Computed values

- MgLa2O4 (space group Cmce), holes: r2SCAN + spin-orbit coupling (PF/τ)_max (300 K) 19 ×10¹⁰ W/(m K² s), (PF/τ)_max (600 K) 37 ×10¹⁰ W/(m K² s), (PF/τ)_max (900 K) 46 ×10¹⁰ W/(m K² s)